First-principles data

compound & space group & case & theory & average lateral strain [%] \\
\hline
C1 N1 Nb1 Ta1 & P6̄, no. 174 & uniaxial strain ∥ [0001]: +1% & DFT (PBE) & -0.220 \\
Hf1 O4 Sn1 & Cmmm, no. 65 & uniaxial strain ∥ [100]: +2.4% & DFT (PBEsol) & -0.335 \\
Bi1 Li2 Nb1 O6 & R3, no. 146 & uniaxial strain ∥ [0001]: +2% & DFT-LDA & -0.178 \\
Li2 Nb1 O6 Ta1 & R3̄, no. 148 & uniaxial strain ∥ [112̄0]: -3% & DFT (PBE) & 0.680 \\
D019 Ti₃Ga & - & uniaxial strain ∥ [112̄0]: -1.5% & r2SCAN meta-GGA & 0.475 \\
NiSe (nickel selenide) & P4₂/mmc, no. 131 & uniaxial strain ∥ [001]: -1.5% & r2SCAN meta-GGA & 0.674 \\
chalcopyrite ZnSnP2 & I-42d & +1.5% uniaxial strain along [001] & DFT (PBEsol) & -0.492 \\
Au2 Ge1 In1 La2 & P3m1, no. 156 & uniaxial strain ∥ [11̄00]: +3% & r2SCAN meta-GGA & -1.255 \\
alpha-molybdenum disilicide & I4/mmm, no. 139 & uniaxial strain ∥ [001]: +1.2% & DFT (PBE) & -0.208 \\
N3 Ta2 V1 & P6̄, no. 174 & uniaxial strain ∥ [11̄00]: -0.8% & DFT (PBEsol) & 0.213 \\
ScIn3O6 & R3 & -1% uniaxial strain along [11-20] & DFT-LDA & 0.377 \\
w-boron nitride & - & uniaxial strain ∥ [11̄00]: +2% & DFT-LDA & -0.187 \\
zincite (zinc oxide) & - & uniaxial strain ∥ [112̄0]: +2% & DFT (PBE) & -0.711 \\
Mo1 S2 Te2 W1 & P3m1, no. 156 & uniaxial strain ∥ [11̄00]: +1.6% & rev-vdW-DF2 & -0.291 \\
Sn3S2Se & P-3m1 & +1% uniaxial strain along [11-20] & DFT (PBEsol) & -0.331 \\
Mn1 O1 S1 Zn1 & P3m1, no. 156 & uniaxial strain ∥ [0001]: -1.5% & DFT (PBE) & 0.418 \\
tetragonal strontium tungstate & - & uniaxial strain ∥ [001]: +2.4% & DFT (PBEsol) & -0.546 \\
In2 N1 Sb1 & R3m, no. 160 & uniaxial strain ∥ [112̄0]: +1.5% & r2SCAN meta-GGA & -0.508 \\
Hf4 S1 Se6 Te1 & P3m1, no. 156 & uniaxial strain ∥ [11̄00]: -3% & PBE+D3(BJ) & 0.564 \\
PbRe2O6 & R-3m & -2.4% uniaxial strain along [0001] & DFT (PBE) & -0.100 \\
Cd7 S4 Te4 Zn1 & R3m, no. 160 & uniaxial strain ∥ [0001]: +1% & DFT (PBEsol) & -0.325 \\
MgAg4Cd2Sn & R-3m & -0.5% uniaxial strain along [0001] & DFT (PBE) & 0.129 \\
Bi3 Sn3 Th2 & R3̄m, no. 166 & uniaxial strain ∥ [0001]: +3% & r2SCAN meta-GGA & -0.904 \\
Hf4 S2 Se3 Te3 & P3m1, no. 156 & uniaxial strain ∥ [11̄00]: +1% & PBE+D3(BJ) & -0.206 \\